- KAgCl2 [P4/mmm]: PBEsol (remark: doubtful: the cell and its end members may not have kept one structure) formation energy referenced to the Fm-3m phases of AgCl and KCl 89.80 meV/atom
- K3AgCl4 [Pm-3m, #221]: PET-OMAD-S (machine-learned potential) (remark: doubtful: the cell and its end members may not have kept one structure) formation energy referenced to the Fm-3m phases of AgCl and KCl 61.71 meV/atom